DFT results

CuAlSeS (Pnma) by DFT (PBE) => E_form -0.68 eV per atom
CeMnAsO (P4/nmm) by DFT (r2SCAN) => E_form -2.13 eV per atom